Simulation summary

With optB88-vdW//r2SCAN+rVV10, we obtain for the reaction HfCp(NMe2)3 → C11H22HfN3* + H* (by C-H scission; HfCp(NMe2)3 = (cyclopentadienyl)tris(dimethylamido)hafnium) at a full inhibitor layer of butylphosphonic acid (bound by BuPO3H2 → PC4H10O3* + ½ H2; 5.4 per nm²) on bare Cu(111) (1.48 nm² cell) (remark: not checked against measurements; a surface atom is drawn up, over an unknown barrier; from a constrained structure, not a true saddle; the inhibitors move aside, over an unknown barrier) an apparent barrier (transition state vs. separated reactants) of 2.96 eV, a reaction barrier from the adsorbed state of 3.73 eV and a shift of the transition-state energy by the inhibitor, inhibited less uninhibited surface, each at its best site of 3.49 eV.